{"formula": "HfZrO4", "sg": "Pc", "case": "Sr on Hf's site next to a vacancy of O, polar orthorhombic phase, Hf and Zr in alternate (001) planes, charge +1, spin 1/2, on the O site with 2 Hf and 1 Zr at a mean 2.11 Å, about C1 symmetry, nucleus: O with 1 Hf at 2.11 Å, 2 Zr at 2.17 to 2.18 Å and 1 Sr at 2.72 Å, 2.67 Å from the atom with the most spin", "xc": "r2SCAN on HSE06 geometries", "remark": "this charge is never the stable one; in a test radical the isotropic part was over 25% off the all-electron value", "isotropic ¹⁷O hyperfine coupling a [MHz]": -6.59, "axial ¹⁷O hyperfine coupling b (A∥ = a + 2b) [MHz]": -4.06}
{"formula": "the gas-phase ion-pair formation e⁻ + Hf(NMe2)(OH) → Hf(OH)⁻ + NMe2⁺ (rearranged) + e⁻", "xc": "B2GP-PLYP-D3(BJ)//ωB97X-D3(BJ)", "remark": "not checked against measurements", "thermochemical threshold energy at 0 K [eV]": 9.89}
{"formula": "gas-phase dissociative ionization e⁻ + Sb(tBu)Cl2 → Sb(tBu)Cl + Cl⁺ + 2 e⁻", "xc": "CCSD(T)//ωB97X-D3(BJ)", "remark": "not checked against measurements", "thermochemical threshold energy at 0 K [eV]": 16.38}
{"formula": "Sb at the Σ3 (112)[1-10] symmetric tilt grain boundary in bcc Mo", "case": "substituting on the most open Mo site, one solute atom per 0.73 nm²", "xc": "DFT (r2SCAN)", "remark": "this method missed its lab check", "segregation energy from a substitutional site in bulk Mo (negative if bound) [eV]": -0.32}
{"formula": "reaction Rh(acac)(cod)* → Rh(cyclo[CH2CH2CHCHCH2CHCHCH])(acac)* + H* on Rh(111) precovered with 5.7 CO per nm²", "case": "1.57 nm² cell, acac: acetylacetonate, cod: 1,5-cyclooctadiene", "xc": "rev-vdW-DF2", "remark": "this method missed its lab check on clean surfaces' barriers; any barrier to entering the layer is left out", "energy of the transition state relative to the gas-phase reactant [eV]": -2.16}
{"formula": "the reaction MoCl4* + SiI3* → MoCl3* + SiClI3* on Mo/Si-terminated tetragonal MoSi2(110)", "xc": "RPBE//rev-vdW-DF2", "remark": "this method puts whole depositions too far uphill", "reaction energy (each species adsorbed separately) [eV]": 0.77}
{"formula": "α-cristobalite SiO2(101) with 4.9 single silanols per nm²", "case": "band of the O-H stretch of weakly hydrogen-bonded OH bonded to Si (the 3rd highest in wavenumber of 3 such; one mode per cell) at the reacting site after the step O-H* + HfI4 → O-HfI3* + HI, 1.6 nm² cell", "xc": "r2SCAN+rVV10", "remark": "the product may have lower forms", "mean length of the stretching bonds [Å]": 0.969, "Cartesian force constant between the bond's two atoms (along the bond) [eV/Å²]": 44.8, "hydrogen-bond length from H to I [Å]": 2.60}
{"formula": "clean (010) surface of β-Ga2O3", "case": "S atom (bonded to H and C, and to Ga of the surface; donating an H bond to O) of intact adsorbed EtSH, coverage 0.73 per nm²", "xc": "r2SCAN ΔSCF on r2SCAN+rVV10 geometries", "remark": "its lab check passed, but had no case like this; the surface is metastable, as it has a lower form; at best metastable, as a reacted form is lower", "core-level S 2p3/2 binding energy (from the vacuum level of the adsorbate-free surface, calibrated to one measured line) [eV]": 169.67}
{"formula": "atomic carbon (one atom) on freestanding 1L 1H-WSe2 with one vacancy in the top Se sublayer", "case": "at the transition state for passing through", "xc": "r2SCAN+rVV10", "remark": "bonds of the sheet break open", "harmonic wavenumber of the guest with the sheet held still (highest mode) [cm-1]": 929, "harmonic wavenumber of the guest with the sheet held still (2nd highest mode) [cm-1]": 559}
{"formula": "the fourth intermediate in the aqueous cleavage of the Si-N bond of SiF2-NH in the ring SiF2NH(SiH2NH)2 (a cluster model of silicon nitride) by water (helped by H3PO4)", "case": "3 further explicit waters, etchant at 1 mol/L, associative path; at this point: adduct", "xc": "ωB97M-V/SMD//B3LYP-D4", "Si-N Wiberg bond order (bond to the leaving group)": 0.45, "intrinsic atomic orbital charge on the central Si [e]": 1.85, "intrinsic atomic orbital charge on the leaving N [e]": -0.95}
{"formula": "threefold-coordinated Ge with two Si and one Ge neighbours and an unpaired dangling bond, near SiO2 on relaxed Si0.75Ge0.25(001)", "case": "0.9 Å into the Si0.75Ge0.25 from interface 1, total charge 0, reaction: Ge• + HCl → Ge-Cl + H", "xc": "DFT (r2SCAN)", "remark": "one path at one site in one model; the released atom ends up bonded, not free; an end point may not be fully relaxed; more than one step, with one saddle converged; not checked against measurements", "energy of the transition state relative to the neutral dangling bond alone and HCl in the gas [eV]": 1.04}
{"formula": "ZrC", "sg": "No. 225", "case": "Ge impurity, rich limits set by the pure elements or spontaneous vacancies, ignoring other compounds", "xc": "DFT (r2SCAN)", "remark": "this method missed its lab check; this route is in doubt", "equilibrium activation energy of diffusion by Zr vacancies, from its most stable site (Zr-rich) [eV]": 13.49, "equilibrium activation energy of diffusion by Zr vacancies, from its most stable site (C-rich) [eV]": 10.06}